Relaxed structures from a DFT study of interstitial Cu at the Cd core of the Frank partial of interstitial type in CdTe (F-43m)

They can include metastable forms and reference structures, such as a clean host or a free molecule. Learned potentials proposed many of the starting structures, and made any amorphous part.

The defect in the dipole's cell (Cd312CuTe312, charge -3), relaxed in r2SCAN:
625
Lattice="24.1519 -24.6526 0.0031 23.9229 24.6526 -0.1369 0 0 18.5481" pbc="T T T"
Te 30.637 -11.98 -0.052
Te 33.345 -8.524 -0.062
Cd 36.128 -7.959 -0.064
Cd 28.023 -7.129 -0.058
Te 36.051 -5.097 -0.07
Cd 38.868 -4.672 -0.054
Te 28.051 -4.281 -0.059
Cd 30.799 -3.468 -0.057
Cd 22.615 -3.294 -0.054
Te 30.76 -0.585 -0.059
Te 22.601 -0.438 -0.058
Te 33.589 3.224 -0.103
Te 25.319 3.318 -0.068
Cd 28.053 4.214 -0.073
Te 28.067 7.077 -0.096
Te 19.926 7.168 -0.067
Cd 22.632 8.022 -0.07
Te 22.695 10.882 -0.095
Te 14.579 11.573 -0.074
Cd 25.383 11.798 -0.105
Te 14.685 -12.545 0.001
Cd 12.058 -8.184 0.021
Te 12.218 -5.372 0.019
Cd 6.766 -5.111 0.016
Te 6.702 -2.3 0.003
Te 38.798 -1.872 0.029
Cd 4.056 -1.379 0.005
Cd 25.323 0.464 -0.048
Te 3.935 1.437 -0.017
Te 11.777 8.135 0
Cu 37.046 -0.543 1.494
Cd 37.916 1.838 1.846
Cd 13.617 -0.984 2.011
Cd 45.551 2.403 2.149
Te 40.228 -5.77 2.199
Cd 42.985 -5.139 2.196
Te 16.004 -4.699 2.224
Te 43.153 -2.337 2.164
Cd 40.548 -1.306 2.171
Te 34.672 -1.107 2.239
Te 7.942 1.506 2.192
Te 40.731 1.486 2.154
Te 29.47 3.285 2.24
Cd 23.897 4.228 2.249
Cd 32.199 4.225 2.204
Cd 15.671 4.584 2.21
Te 37.482 4.575 2.172
Cd 40.038 5.797 2.155
Cd 7.752 6.112 2.235
Te 32.13 7.146 2.199
Te 15.823 7.494 2.21
Cd 26.694 8.012 2.223
Cd 18.557 8.214 2.218
Cd 34.58 8.664 2.158
Cd 10.636 9.444 2.159
Te 26.741 10.866 2.212
Te 18.625 11.083 2.223
Te 34.692 11.514 2.18
Cd 21.349 11.87 2.211
Cd 29.41 11.882 2.192
Cd 13.342 12.724 2.231
Te 21.392 14.712 2.202
Te 29.461 14.738 2.189
Cd 24.084 15.603 2.195
Cd 32.047 15.958 2.171
Cd 16.061 16.063 2.218
Te 24.095 18.437 2.183
Cd 26.751 19.413 2.182
Cd 24.119 23.224 2.168
Te 24.254 -23.257 2.296
Te 21.406 -19.434 2.292
Te 29.227 -19.417 2.276
Cd 24.032 -18.427 2.29
Te 16.033 -16.04 2.302
Te 31.969 -15.736 2.272
Te 23.976 -15.599 2.283
Cd 18.627 -14.887 2.29
Cd 26.642 -14.654 2.271
Te 34.689 -12.376 2.274
Te 18.654 -12.054 2.29
Cd 13.293 -11.775 2.325
Te 26.621 -11.823 2.272
Cd 29.334 -10.986 2.259
Cd 21.265 -10.916 2.277
Te 37.415 -9.057 2.258
Te 21.293 -8.07 2.272
Te 29.313 -8.15 2.263
Cd 15.936 -7.549 2.268
Cd 32.07 -7.456 2.256
Cd 23.964 -7.075 2.267
Te 8.228 -5.867 2.308
Cd 10.81 -4.583 2.321
Te 32.04 -4.597 2.262
Te 23.999 -4.226 2.261
Cd 34.833 -4.001 2.274
Cd 18.54 -3.376 2.273
Cd 26.708 -3.316 2.264
Te 2.836 -2.405 2.332
Cd 8.023 -1.283 2.253
Te 18.493 -0.496 2.266
Te 26.735 -0.462 2.266
Cd 29.476 0.414 2.299
Cd 21.186 0.495 2.255
Cd 5.288 2.422 2.255
Te 21.158 3.355 2.253
Te 12.936 3.97 2.347
Te 23.991 7.084 2.25
Te 13.43 -8.939 2.359
Te 10.851 -1.745 2.46
Cd 37.228 0.272 4.059
Cd 11.8 5.528 4.364
Cd 38.926 -4.761 4.511
Te 39.061 -1.977 4.471
Cd 44.412 -1.412 4.494
Te 44.425 1.397 4.51
Te 33.616 3.275 4.53
Cd 28.056 4.219 4.55
Cd 35.952 5 4.509
Te 41.434 5.123 4.498
Te 28.064 7.081 4.542
Te 35.982 7.89 4.471
Cd 22.576 8.017 4.549
Cd 30.746 8.083 4.509
Cd 14.652 8.705 4.525
Cd 38.496 9.257 4.489
Te 22.669 10.874 4.533
Te 30.772 10.965 4.511
Cd 25.363 11.794 4.522
Cd 17.365 12.165 4.541
Cd 33.297 12.325 4.492
Te 25.416 14.64 4.512
Te 17.355 15.006 4.534
Cd 28.081 15.631 4.503
Cd 20.099 15.705 4.528
Te 20.124 18.526 4.516
Te 28.094 18.47 4.495
Cd 22.807 19.411 4.512
Te 22.888 22.239 4.503
Cd 25.506 -22.241 4.595
Te 25.315 -19.414 4.606
Cd 20.12 -18.497 4.624
Cd 27.957 -18.442 4.591
Te 20.028 -15.686 4.613
Te 27.938 -15.621 4.594
Cd 30.64 -14.786 4.559
Cd 22.66 -14.644 4.603
Te 14.701 -12.547 4.635
Te 30.629 -11.962 4.587
Te 22.634 -11.812 4.598
Cd 33.405 -11.356 4.593
Cd 17.245 -11.238 4.604
Cd 25.307 -10.847 4.589
Te 9.498 -9.487 4.641
Te 33.353 -8.507 4.583
Te 17.334 -8.39 4.588
Te 25.322 -8.006 4.586
Cd 36.141 -7.956 4.585
Cd 19.918 -7.166 4.594
Cd 28.032 -7.114 4.58
Cd 6.79 -5.099 4.609
Te 36.092 -5.089 4.609
Te 19.953 -4.307 4.576
Te 28.075 -4.263 4.581
Cd 14.671 -3.913 4.594
Cd 30.823 -3.432 4.573
Cd 22.623 -3.295 4.578
Te 6.817 -2.275 4.611
Cd 4.14 -1.391 4.63
Te 14.572 -1.063 4.601
Te 30.902 -0.55 4.594
Te 22.61 -0.44 4.565
Cd 33.71 0.296 4.604
Cd 17.087 0.437 4.59
Cd 25.331 0.462 4.577
Te 3.988 1.427 4.563
Cd 41.8 2.339 4.578
Cd 9.017 2.38 4.625
Te 25.323 3.317 4.565
Te 16.982 3.375 4.571
Cd 19.723 4.265 4.577
Te 8.993 5.18 4.588
Te 19.856 7.151 4.553
Te 11.841 8.352 4.561
Te 14.596 11.593 4.564
Cd 12.022 -8.113 4.66
Te 12.126 -5.282 4.724
Te 11.762 1.797 5.021
Cd 11.551 -1.049 5.081
Cd 37.609 1.834 6.255
Te 40.223 -5.804 6.826
Cd 42.971 -5.144 6.835
Te 43.131 -2.34 6.813
Cd 40.524 -1.325 6.774
Te 40.459 1.466 6.838
Cd 45.633 2.398 6.831
Cd 32.182 4.238 6.833
Cd 40.002 5.78 6.823
Te 32.126 7.155 6.825
Cd 26.668 8.013 6.849
Cd 34.572 8.672 6.773
Te 26.722 10.866 6.842
Te 34.692 11.523 6.804
Cd 29.393 11.878 6.825
Te 21.4 14.706 6.848
Te 29.441 14.734 6.826
Cd 24.094 15.599 6.835
Cd 32.019 15.965 6.82
Te 24.119 18.433 6.828
Cd 26.779 19.415 6.823
Cd 24.161 23.236 6.812
Te 21.422 -19.444 6.943
Te 29.229 -19.399 6.921
Cd 24.041 -18.425 6.926
Te 16.025 -16.053 6.948
Te 31.924 -15.71 6.907
Te 23.979 -15.598 6.922
Cd 18.613 -14.882 6.926
Cd 26.644 -14.649 6.913
Te 34.695 -12.421 6.902
Te 18.649 -12.048 6.924
Cd 13.29 -11.762 6.939
Te 26.622 -11.817 6.91
Cd 29.328 -10.967 6.9
Cd 21.264 -10.918 6.919
Te 37.412 -9.069 6.906
Te 21.296 -8.07 6.912
Te 29.327 -8.129 6.9
Cd 15.956 -7.586 6.924
Cd 32.079 -7.408 6.888
Cd 23.968 -7.072 6.906
Te 16.064 -4.737 6.904
Te 32.07 -4.551 6.896
Te 24.001 -4.223 6.9
Cd 18.581 -3.37 6.893
Cd 26.714 -3.315 6.9
Te 18.523 -0.498 6.89
Te 26.74 -0.461 6.893
Cd 29.483 0.413 6.886
Cd 21.207 0.489 6.879
Te 7.718 1.411 6.893
Cd 5.111 2.443 6.927
Te 21.162 3.35 6.893
Te 29.464 3.285 6.865
Cd 23.898 4.234 6.877
Te 37.429 4.587 6.865
Cd 7.749 6.149 6.9
Te 23.961 7.088 6.867
Te 15.814 7.5 6.892
Cd 18.577 8.218 6.877
Cd 10.573 9.373 6.885
Te 18.626 11.083 6.87
Cd 21.356 11.864 6.857
Cd 13.342 12.715 6.89
Cd 16.065 16.03 6.856
Te 24.341 -23.243 6.96
Te 13.426 -8.925 6.963
Te 8.154 -5.862 6.964
Cd 34.862 -3.954 6.952
Te 2.88 -2.4 6.952
Cd 8.074 -1.403 6.976
Te 34.672 -1.042 7.027
Cd 15.872 4.546 6.954
Cd 10.685 -4.526 7.058
Te 12.959 4.754 7.128
Te 10.752 -1.77 7.589
Te 12.041 2.176 7.749
Cd 36.994 -0.084 8.371
Te 14.528 -0.904 8.796
Cd 9.258 2.509 8.93
Cd 38.902 -4.81 9.13
Cd 14.648 -3.739 9.144
Te 39.016 -2.022 9.059
Cd 44.406 -1.417 9.14
Te 44.347 1.392 9.116
Te 41.428 5.072 9.138
Te 35.951 7.953 9.118
Cd 30.74 8.087 9.138
Cd 38.488 9.284 9.119
Te 30.77 10.967 9.139
Cd 33.295 12.325 9.117
Cd 22.806 19.416 9.14
Te 22.884 22.244 9.128
Te 25.322 -19.402 9.247
Cd 27.962 -18.431 9.243
Te 20.017 -15.699 9.244
Te 27.941 -15.611 9.237
Cd 30.638 -14.767 9.243
Cd 22.649 -14.653 9.239
Te 30.629 -11.944 9.223
Te 22.635 -11.819 9.235
Cd 33.399 -11.327 9.194
Cd 17.247 -11.248 9.249
Cd 25.308 -10.849 9.232
Te 33.348 -8.478 9.21
Te 17.346 -8.402 9.244
Te 25.328 -8.008 9.224
Cd 36.136 -7.957 9.233
Cd 19.922 -7.158 9.231
Cd 28.037 -7.114 9.224
Te 19.947 -4.3 9.225
Te 28.082 -4.264 9.219
Cd 30.833 -3.438 9.226
Cd 22.618 -3.298 9.218
Te 22.6 -0.442 9.204
Cd 17.036 0.347 9.221
Cd 25.32 0.463 9.2
Cd 41.694 2.262 9.21
Te 25.321 3.317 9.191
Te 33.564 3.31 9.176
Cd 28.052 4.221 9.178
Cd 19.729 4.267 9.219
Cd 35.868 5.101 9.171
Te 9.047 5.264 9.232
Te 28.06 7.083 9.159
Te 19.858 7.152 9.204
Cd 22.58 8.018 9.187
Cd 14.688 8.744 9.249
Te 22.669 10.875 9.182
Te 14.624 11.627 9.216
Cd 25.365 11.793 9.165
Cd 17.394 12.189 9.201
Te 25.412 14.639 9.161
Te 17.367 15.027 9.184
Cd 28.078 15.626 9.151
Cd 20.111 15.72 9.168
Te 20.119 18.541 9.158
Te 28.085 18.465 9.152
Cd 25.545 -22.223 9.299
Cd 20.102 -18.511 9.259
Te 14.689 -12.528 9.26
Te 9.508 -9.488 9.263
Cd 12.043 -8.136 9.29
Te 12.199 -5.312 9.325
Cd 6.776 -5.092 9.309
Te 36.076 -5.082 9.274
Te 6.729 -2.273 9.311
Cd 4.063 -1.383 9.306
Te 30.794 -0.552 9.256
Cd 33.518 0.339 9.295
Te 4.022 1.438 9.309
Te 17.008 3.336 9.274
Te 11.853 8.52 9.285
Cd 11.82 5.758 9.65
Cd 37.716 1.93 10.031
Cd 13.596 -0.986 11.328
Te 43.063 -2.312 11.442
Cd 40.426 -1.357 11.42
Te 40.248 1.426 11.446
Cd 45.543 2.403 11.432
Te 37.391 4.405 11.428
Cd 39.906 5.739 11.405
Cd 34.538 8.705 11.432
Te 34.678 11.545 11.445
Te 31.945 -15.727 11.545
Te 34.687 -12.283 11.541
Te 26.646 -11.794 11.549
Te 37.429 -9.042 11.543
Te 21.294 -8.082 11.546
Te 29.37 -8.091 11.541
Cd 15.935 -7.523 11.535
Cd 32.128 -7.345 11.539
Cd 23.964 -7.083 11.543
Te 40.205 -5.758 11.482
Cd 42.959 -5.121 11.473
Te 15.995 -4.671 11.491
Te 32.155 -4.472 11.541
Te 24 -4.234 11.532
Cd 18.544 -3.379 11.543
Cd 26.708 -3.323 11.534
Cd 8.081 -1.206 11.529
Te 18.497 -0.501 11.535
Te 26.69 -0.468 11.531
Cd 29.404 0.435 11.547
Cd 21.188 0.492 11.518
Te 8.217 1.59 11.452
Cd 5.513 2.411 11.521
Te 29.436 3.3 11.509
Te 21.177 3.352 11.527
Te 12.839 3.971 11.52
Cd 23.913 4.231 11.514
Cd 32.154 4.251 11.497
Cd 15.603 4.568 11.546
Te 5.07 5.213 11.548
Te 23.993 7.086 11.487
Te 32.107 7.166 11.465
Cd 26.696 8.013 11.483
Cd 18.562 8.211 11.539
Te 26.744 10.867 11.475
Te 18.629 11.084 11.523
Cd 21.353 11.872 11.506
Cd 29.413 11.881 11.464
Cd 13.357 12.739 11.548
Te 21.392 14.716 11.496
Te 29.467 14.738 11.46
Cd 24.085 15.605 11.48
Cd 32.054 15.957 11.456
Cd 16.077 16.076 11.501
Te 24.087 18.439 11.472
Cd 26.744 19.414 11.461
Cd 24.096 23.219 11.48
Te 24.237 -23.261 11.557
Te 21.429 -19.433 11.57
Cd 24.05 -18.408 11.563
Te 16.001 -16.088 11.567
Te 23.984 -15.582 11.558
Cd 18.595 -14.917 11.561
Cd 26.649 -14.626 11.556
Te 18.647 -12.079 11.559
Cd 13.289 -11.766 11.579
Cd 21.257 -10.93 11.553
Cd 29.359 -10.931 11.552
Te 13.436 -8.932 11.6
Te 8.248 -5.867 11.585
Cd 34.942 -3.743 11.586
Te 2.816 -2.405 11.62
Te 34.968 -0.808 11.579
Cd 7.717 6.116 11.572
Te 15.819 7.487 11.562
Cd 10.561 9.559 11.61
Cd 10.813 -4.552 11.665
Te 10.877 -1.722 11.887
Cd 37.03 0.161 13.434
Te 4.018 1.444 13.74
Te 44.285 1.4 13.726
Cd 41.625 2.284 13.748
Cd 35.834 4.993 13.736
Te 41.4 5.09 13.712
Cd 11.832 5.449 13.707
Te 35.959 7.882 13.709
Cd 38.472 9.258 13.741
Cd 25.543 -22.22 13.807
Te 17.331 -8.396 13.844
Cd 38.887 -4.781 13.815
Te 19.951 -4.312 13.845
Cd 22.619 -3.3 13.846
Te 6.823 -2.271 13.839
Te 38.98 -1.987 13.761
Cd 44.279 -1.414 13.818
Te 22.595 -0.446 13.834
Cd 25.304 0.467 13.847
Te 25.319 3.32 13.839
Te 33.538 3.262 13.809
Te 17.013 3.383 13.825
Cd 28.049 4.225 13.837
Cd 19.741 4.29 13.844
Te 28.06 7.085 13.81
Te 19.926 7.173 13.829
Cd 22.635 8.025 13.809
Cd 30.743 8.08 13.796
Te 11.826 8.378 13.803
Te 22.701 10.885 13.811
Te 30.771 10.96 13.786
Cd 25.391 11.8 13.795
Cd 17.364 12.21 13.833
Cd 33.299 12.31 13.782
Te 25.431 14.646 13.787
Te 17.35 15.056 13.832
Cd 28.095 15.633 13.776
Cd 20.093 15.744 13.808
Te 28.097 18.471 13.764
Te 20.094 18.569 13.804
Cd 22.785 19.435 13.787
Te 22.782 22.265 13.785
Te 25.33 -19.399 13.873
Cd 20.086 -18.513 13.873
Cd 27.974 -18.432 13.876
Te 20.012 -15.699 13.88
Te 27.953 -15.611 13.864
Cd 30.661 -14.786 13.879
Cd 22.645 -14.652 13.876
Te 14.689 -12.548 13.888
Te 30.638 -11.956 13.865
Te 22.631 -11.818 13.873
Cd 33.409 -11.334 13.905
Cd 17.237 -11.243 13.863
Cd 25.307 -10.853 13.868
Te 9.503 -9.507 13.919
Te 33.346 -8.481 13.862
Cd 12.042 -8.17 13.926
Te 25.325 -8.012 13.862
Cd 36.126 -7.929 13.852
Cd 19.913 -7.17 13.862
Cd 28.036 -7.121 13.861
Cd 6.79 -5.091 13.866
Te 36.06 -5.056 13.88
Te 28.069 -4.271 13.853
Cd 14.678 -3.885 13.879
Cd 30.814 -3.444 13.854
Cd 4.161 -1.37 13.891
Te 14.59 -1.032 13.897
Te 30.781 -0.561 13.851
Cd 33.533 0.222 13.897
Cd 17.101 0.455 13.862
Te 9.006 5.173 13.861
Cd 14.642 8.698 13.945
Te 14.606 11.608 13.854
Te 12.182 -5.349 13.987
Cd 9.178 2.372 14.034
Cd 11.596 -0.873 14.501
Te 11.835 1.916 14.917
Cd 37.672 2.023 15.243
Cd 45.623 2.402 15.982
Cd 40.016 5.833 16.032
Te 24.332 -23.234 16.146
Cd 42.928 -5.096 16.12
Te 42.93 -2.283 16.131
Te 7.579 1.343 16.072
Te 40.393 1.495 16.111
Cd 32.181 4.232 16.143
Te 37.416 4.694 16.051
Te 13.186 5.483 16.132
Te 23.988 7.09 16.144
Te 32.125 7.146 16.11
Cd 26.69 8.007 16.135
Cd 34.596 8.627 16.063
Te 26.733 10.86 16.12
Te 18.715 11.23 16.146
Te 34.7 11.484 16.084
Cd 29.401 11.861 16.107
Cd 21.442 11.95 16.132
Te 29.435 14.713 16.102
Te 21.437 14.779 16.118
Cd 24.132 15.643 16.105
Cd 32.012 15.925 16.097
Te 24.129 18.47 16.089
Cd 26.79 19.438 16.084
Cd 24.145 23.244 16.051
Te 21.418 -19.438 16.182
Te 29.241 -19.388 16.194
Cd 24.037 -18.419 16.185
Te 16.014 -16.01 16.206
Te 31.981 -15.73 16.18
Te 23.985 -15.592 16.188
Cd 18.614 -14.868 16.195
Cd 26.655 -14.65 16.187
Te 34.696 -12.457 16.176
Te 18.641 -12.037 16.191
Cd 13.296 -11.799 16.217
Te 26.633 -11.816 16.184
Cd 29.345 -10.966 16.187
Cd 21.259 -10.915 16.19
Te 37.403 -9.056 16.162
Te 13.439 -8.966 16.238
Te 21.288 -8.069 16.185
Te 29.343 -8.126 16.178
Cd 15.958 -7.606 16.187
Cd 32.098 -7.384 16.184
Cd 23.96 -7.075 16.176
Te 8.122 -5.916 16.221
Te 40.172 -5.732 16.169
Te 16.085 -4.76 16.16
Te 32.088 -4.525 16.174
Te 23.988 -4.227 16.172
Cd 34.86 -3.788 16.193
Cd 18.585 -3.364 16.165
Cd 26.7 -3.321 16.17
Te 2.867 -2.38 16.194
Cd 8.088 -1.433 16.223
Cd 40.259 -1.284 16.179
Te 34.884 -0.909 16.16
Te 18.54 -0.493 16.159
Te 26.693 -0.466 16.167
Cd 29.418 0.422 16.17
Cd 21.216 0.497 16.158
Cd 5.027 2.462 16.154
Te 29.452 3.289 16.153
Te 21.171 3.357 16.162
Cd 23.904 4.237 16.159
Cd 15.807 4.605 16.156
Cd 7.793 6.122 16.207
Te 16.087 7.663 16.178
Cd 18.764 8.388 16.158
Cd 13.331 12.728 16.171
Cd 16.044 16.094 16.155
Cd 10.668 -4.636 16.269
Cd 10.683 9.314 16.258
Te 10.716 -1.946 16.865
Te 11.689 1.713 17.677
Cd 36.923 0.967 17.827
Te 14.582 -0.967 18.043
Cd 8.996 2.331 18.238
Te 44.448 1.4 18.322
Cd 41.841 2.376 18.324
Cd 14.669 -3.791 18.411
Cd 44.392 -1.413 18.367
Cd 33.518 0.156 18.431
Cd 11.866 4.577 18.366
Cd 35.903 4.958 18.424
Te 41.44 5.149 18.356
Te 35.973 7.869 18.395
Cd 30.751 8.076 18.431
Cd 14.528 8.648 18.388
Cd 38.475 9.257 18.404
Te 30.776 10.956 18.424
Cd 33.31 12.297 18.401
Te 25.419 14.642 18.43
Cd 28.081 15.625 18.423
Cd 20.092 15.726 18.434
Te 20.118 18.55 18.408
Te 28.073 18.46 18.415
Cd 22.805 19.426 18.405
Te 22.879 22.255 18.373
Cd 25.461 -22.227 18.527
Te 25.301 -19.402 18.513
Cd 20.131 -18.485 18.508
Cd 27.948 -18.442 18.508
Te 20.028 -15.675 18.509
Te 27.948 -15.62 18.507
Cd 30.665 -14.812 18.496
Cd 22.663 -14.646 18.509
Te 22.633 -11.814 18.506
Cd 33.418 -11.379 18.474
Cd 17.239 -11.258 18.523
Cd 25.307 -10.854 18.499
Te 9.512 -9.516 18.541
Te 17.342 -8.41 18.517
Te 25.313 -8.015 18.494
Cd 19.914 -7.155 18.505
Te 19.943 -4.296 18.502
Cd 17.046 0.365 18.484
Te 17.01 3.354 18.483
Cd 19.72 4.284 18.475
Te 9.037 5.141 18.5
Cd 17.336 12.176 18.461
Te 17.35 15.025 18.452
